Computed values

Q: What does harmonic transition-state theory on rev-vdW-DF2 give for the reaction OH* → H* + O* on Al/Cu-terminated η2-CuAl(001) (axes b < c < a) (remark: this method missed its lab check on barriers)?
A: The log10(k_1/s⁻¹), forward step, T = 200 °C is 4.5, the log10(k_1/s⁻¹), forward step, T = 300 °C is 5.9, the log10(k_1/s⁻¹), forward step, T = 400 °C is 7.0 and the log10(k_rev/s⁻¹) at 300 °C, per site at unit coverages is 4.6.

Task: estimate the r2SCAN result for a Zn atom (bonded to 4 O; 2.60 Å from the defect) at interstitial H (charge +1; as a hydroxyl; nearest metals Ga at 2.4 Å, Zn at 2.6 Å, Zn at 2.9 Å, Ga at 3.2 Å and Zn at 3.2 Å) in amorphous Ga-Zn mixed oxide with a molar Ga-to-Zn ratio of 1:1 (remark: such values missed their lab check; a learned potential made the glass; includes a lasting rearrangement of the glass).
Answer: ⁶⁷Zn quadrupolar coupling constant C_Q 30.8 MHz and asymmetry parameter of the nuclear quadrupole interaction 0.62

Task: estimate the r²SCAN with a full core hole result for an O atom (neighbours Zn at 1.89 Å (which has 4 O), Zn at 1.91 Å (4 O), In at 2.13 Å (6 O)) in non-crystalline In–Ga–Zn oxide with [In]:[Ga]:[Zn] = 1:1:2 (quenched structure 8, no defects, broadening of 1 eV, energy axis shifted so the ZnO peak matches experiment) (remark: such values missed their lab check; a learned potential made the glass).
Answer: X-ray absorption onset E_onset at the O K edge (0.25 Mb criterion) 531.82 eV, O K-edge XAS centroid (528–548 eV) 538.26 eV, energy position of peak 1 of 2 in the O K-edge X-ray absorption near-edge structure 533.7 eV and energy of the 2nd of 2 peaks in the O K-edge XANES 537.1 eV

Q: What does r²SCAN+rVV10 give for a Br atom (in Br5Ta; bonded to Ta; accepting 2 H bonds from O; one of 5 alike) of reacted TaBr5 (turned into Br5HOTa (with OH from the slab, with no bond to the surface)) on hydroxylated α-Al2O3(0001) surface with 15.3 bridging OH groups per nm² (0.73 nm⁻² coverage) (remark: other products may be lower)?
A: The bond length d(Br-Ta) is 2.55 Å, the shortest HB length r_HB (H to acceptor, accepted from O–H) is 2.42 Å and the height h above the top non-H atom of the adsorbate-free slab is 3.0 Å.

Q: What does r²SCAN ΔSCF on r²SCAN+rVV10 geometries give for a C atom (in CH3; bonded to 3 H, and to C of the surface) of reacted AlMe2Cl (split into CH3AlCl (on O) and C2H6 (with CH3 from the slab, with no bond to the surface)) on α-cristobalite SiO2(101) slab carrying 4.9 OCH3 per nm² of surface (0.61 nm⁻² coverage) (remark: not checked against measurements; other products may be lower)?
A: The C 1s CLS (reference: C bonded to 3 H and Al in AlMe2Cl gas) is -0.90 eV, the carbon 1s initial-state core-level shift relative to C bonded to 3 H and Al in gaseous AlMe2Cl is -0.57 eV and the C 1s CLS final-state contribution (ref. C bonded to 3 H and Al, gaseous AlMe2Cl) is -0.33 eV.

Task: estimate the RPBE result for CdSe (space group F-43m) (in shear on (111) along [1-10], other stresses relaxed) (remark: not checked against measurements).
Answer: γ_eng at τ_peak 36.9 %

Task: estimate the rev-vdW-DF2 result for the band of the bend of OH bonded to Si (mixed with the Si-O stretch of OH bonded to Si; the lower in wavenumber of 2 such; one mode per cell) at the reacting site after the step O-H* + HfCl4 → O-HfCl3* + HCl on β-Si3N4(0001) with 6.0 OH and 6.0 NH per nm² (1.5 nm² cell) (remark: such values missed their lab check in r2SCAN+rVV10; the product may have lower forms).
Answer: vibrational frequency in the harmonic approximation 819 cm-1

Q: What does r2SCAN give for an H atom (neighbours Ga at 1.58 Å (which has 3 O), Zn at 1.89 Å (4 O); nearest O at 2.71 and 2.74 Å) at an O vacancy holding one H (charge -1; as H on metal; the missing O was bonded to 1 Ga and 3 Zn; nearest metals Zn at 1.7 Å, Ga at 2.1 Å, Zn at 2.5 Å, Zn at 2.8 Å and In at 2.8 Å) in amorphous In-Ga-Zn oxide (In:Ga:Zn = 2:1:2) (remark: such values missed their lab check, which had only other elements; a learned potential made the glass; it may ionize in a larger cell; metals trap two of the electrons, and in HSE06 such forms are almost never as stable as charge +1)?
A: The ²H quadrupole coupling constant C_Q is 0.081 MHz and the asymmetry parameter of the nuclear quadrupole interaction is 0.18.

Task: estimate the LAK on r²SCAN geometries result for an In atom (bonded to 5 O; 2.97 Å from the defect) at an O vacancy with one H 3.9 Å away (charge +1; as H on metal; the missing O was bonded to 1 In and 3 Zn; the metals nearest to the vacant site are Zn at 2.0 Å, Zn at 2.1 Å, Zn at 2.4 Å, In at 2.5 Å and In at 3.0 Å) in non-crystalline In–Ga–Zn oxide with [In]:[Ga]:[Zn] = 3:1:1 (remark: such values missed their lab check, which had only other elements; a learned potential made the glass).
Answer: ¹¹⁵In quadrupolar coupling constant C_Q -169 MHz

Q: What does dielectric-dependent r²SCAN hybrid on r²SCAN geometries give for Sn_Ga at the Ga core of the Lomer edge dislocation in GaAs (space group F-43m, No. 216) (Burgers vector 1/2⟨110⟩, line along ⟨110⟩, glide plane (001), core structure: 5/7 ring, one defect per 16.0 Å of line) (remark: the same calculation in r2SCAN missed its lab check in Si; includes the potential of a charged line, which depends on the cell; the crystal between the cell's cores is strongly sheared)?
A: The dislocation binding energy of the defect with charge +1, positive if attractive is 0.83 eV.

Task: estimate the r2SCAN result for an isolated 3.11 nm thick (110) slab of CuAl2 (space group I4/mcm, No. 140) (29 atomic layers, Al termination on both faces, as-cut d_12 = 1.35 Å to the subsurface Al layer, ordered O overlayer on the top face, coverage 4.9 atoms nm⁻², T = 300 K, I ∥ [001], atomic-sphere projection).
Answer: proportion of the total ballistic conductance G_bal in atomic plane 6 from the top (a plane of aluminum) 1.6 %, proportion of the total ballistic conductance G_bal in atomic plane 7 from the top (a plane of copper) 7.6 %, proportion of the total ballistic conductance G_bal in atomic plane 8 from the top (a plane of aluminum) 1.5 %, proportion of the total ballistic conductance G_bal in atomic plane 9 from the top (a plane of aluminum) 3.1 %, proportion of the total ballistic conductance G_bal in atomic plane 10 from the top (a plane of aluminum) 1.5 % and proportion of the total ballistic conductance G_bal in atomic plane 11 from the top (a plane of copper) 7.7 %

Task: estimate the HISS result for an O vacancy near the interface of SiO2 on Ge(001) (5.3 Å into the amorphous SiO2 from interface 2, at a site bonded to 2 Si) (remark: one site in one model; shallow levels aren't counted).
Answer: stable charge state throughout the Ge band gap 0.00 e

Task: estimate the r2SCAN result for Ga_Si at the Si core of the Lomer edge dislocation in SiC (space group F-43m, No. 216) (Burgers vector 1/2⟨110⟩, line along ⟨110⟩, glide plane (001), core structure: 5/7 ring, one defect per 12.3 Å of line) (remark: the crystal between the cell's cores is strongly sheared).
Answer: distance between Ga and its closest neighboring atom at the core, charge -1 2.03 Å, Loewdin partial charge of the gallium atom at the dislocation core, for overall defect charge -1 0.50 e, distance from the dislocation core center to the most stable site, q = -1 1.9 Å and excess Voronoi volume, in the undecorated dislocation core, of the lowest-energy site for defect charge -1 14.5 %

Task: estimate the DD-PBE0 on HSE06 geometries result for Y on Hf's site next to interstitial H in HfZrO4 (space group Pc) (polar orthorhombic phase, Hf and Zr in alternate (001) planes, charge -1, spin 1/2, about C1 symmetry, nucleus: Zr with 7 O at 2.10 to 2.30 Å and 1 H at 2.57 Å, with the most spin) (remark: not checked against measurements; this charge is never the stable one).
Answer: ⁹¹Zr quadrupole coupling constant C_Q 31.7 MHz

Q: What does LAK on r²SCAN geometries give for BP:Si (F-43m, [Si] = 1.3×10²¹ cm⁻³, 3.12% of the B sublattice) (neutral dopants on a regular lattice, r2SCAN cell of the dopant-free crystal, SOC off) (remark: not checked against measurements)?
A: The Fermi level position above the CBM is 0.290 eV.

Q: What does PBEsol on HSE06 geometries give for Mg on the B site in h-BN (space group P6_3/mmc, No. 194) (at the measured lattice, charge +1, spin 1, about C3v symmetry, nucleus: N with 2 B at 1.43 Å and 1 Mg at 1.99 Å, with the most spin, mean of 3 alike)?
A: The a_iso(¹⁴N) is 17.5 MHz, the nitrogen-14 anisotropic hyperfine parameter (A∥ − a)/2 is 12.1 MHz, the ¹⁴N quadrupole coupling constant e²qQ/h is 2.42 MHz and the spin density integrated over the atom's Voronoi cell is 0.481 electrons.